Simulation summary

Q: What does r2SCAN give for the (10-10) Ga3FeLa3Ge2 surface (P-62m) (slab thickness = 12.3 Å) (remark: doubtful)?
A: The electronic DOS in a window of about ±0.2 eV centered on the Fermi energy is 0.247 states/eV per atom.

Q: What does SevenNet-0 (machine-learned potential) give for FeLaGe2 (P21/m)?
A: The average volume per atom is 19.9 A^3/atom.

Q: What does PBEsol give for WTa (P-1)?
A: The electronic DOS in a window of about ±0.4 eV centered on the Fermi energy is 0.695 states/eV per atom.

Task: estimate the PBEsol result for NbNi2 (Cmcm).
Answer: lowest optical phonon frequency at Γ (imaginary shown as negative) 64.28 cm^-1

Task: estimate the r²SCAN+rVV10 result for the (0 1 0) Sn4Cu2Ni surface (C2/m) (slab thickness = 10.3 Å).
Answer: surface energy σ 1.07 J/m²

Q: What does HSE06 give for the (0 0 1) Mn3P surface (Cmcm) (slab thickness = 8.6 Å) (remark: not the ground state)?
A: The WF is 3.74 eV.

Q: What does PBEsol give for Cu2BaGe (C2/m)?
A: The average volume per atom is 21.4 A^3/atom.

Task: estimate the MACE-MPA-0 (machine-learned potential) result for O substituting for N in Al2NP (Pmc21) (1 in 16).
Answer: energy of substitution -1.92 eV

Task: estimate the HISS result for the (1 0 0) Al2Ni3Co2 surface (C2/m) (slab thickness = 7.5 Å) (remark: doubtful).
Answer: WF 3.84 eV

Q: What does PBEsol give for a (11-20) film of SnAuAs (about 8 Å thick, orientation given in the ordered crystal's axes, with lithium in place of the outermost gold)?
A: The calculated bandgap is 0.00 eV.

Task: estimate the r2SCAN result for a neutral Zr-on-Cu antisite in Zr2CuTe4 (Fd-3m) (28-atom cell, from the pure elements).
Answer: E_form 0.89 eV

Task: estimate the PBEsol result for Sn4Au2Pd (C2/m).
Answer: average volume per atom 22.6 A^3/atom

Task: estimate the PBEsol result for Co6Ir6WMoTa2 (Imm2).
Answer: average volume per atom 13.1 A^3/atom

Task: estimate the HSE06 result for As_{Se} in ZnMg2SSe2 (Cmc21) (1 of 16 replaced).
Answer: calculated largest energy gap near the Fermi level 1.786 eV, calculated energy gap between occupied and unoccupied states 1.325 eV, net magnetic moment of the simulation cell (spin only) 1 μ_B and maximum local spin moment 0.379 μ_B

Q: What does r2SCAN give for In2Si2O7 (indium disilicate) (C2/m)?
A: The incompressibility is 171 GPa.

Task: estimate the HISS result for the (001) surface of MnTiF6 (Fm-3m) (15.8 Å film).
Answer: magnetization M 0.62 Bohr magnetons per atom

Task: estimate the WC result for Pd6ScGe2 (P-62m).
Answer: calculated bandgap 0.00 eV

Q: What does HSE06 give for the (10-10) surface of NbTi2C3 (P-3m1) (10.7 Å film)?
A: The electronic DOS in a window of about ±0.2 eV centered on the Fermi energy is 0.172 states/eV per atom.

Q: What does r²SCAN+rVV10 give for a sheet of SnMnSe4 (P2/m) (1L nanosheet)?
A: The electronic DOS in a window of about ±0.2 eV centered on the Fermi energy is 0.131 states/eV per atom, the spin polarization around the Fermi energy is 22.42 % and the maximum local spin moment is 3.392 μ_B.

Q: What does PBEsol give for the (1 0 0) Sn2Rh2Sr surface (P4/nmm) (slab thickness = 9.0 Å)?
A: The WF is 3.87 eV.

Q: What does rev-vdW-DF2 give for Al substituting for In in Sc3Rh2In3 (P-62m) (1 in 9)?
A: The electronic DOS in a window of about ±0.4 eV centered on the Fermi energy is 0.639 states/eV per atom.

Q: What does r2SCAN give for Pt4IrCo3Si4 (I-42m)?
A: The average volume per atom is 13.2 A^3/atom.

Task: estimate the HSE06 result for the (0 1 0) FeLa3C3 surface (Cmcm) (slab thickness = 10.6 Å) (remark: doubtful).
Answer: WF 2.30 eV

Q: What does r²SCAN+SOC give for Sn5Ge2Si5 (P3m1)?
A: The electronic DOS in a window of about ±0.4 eV centered on the Fermi energy is 0.073 states/eV per atom.